Ag$_3$InO$_2$ in Cmme, 8 GPa / DFT (r2SCAN) / lattice parameter along the a axis: 6.165 Å / length of lattice vector b: 8.375 Å / lattice parameter c: 7.285 Å / density ρ: 8.308 g cm⁻³ / mean nearest-neighbour (NN) spacing: 2.117 Å / minimum distance from Ag to its nearest neighbors: 2.099 Å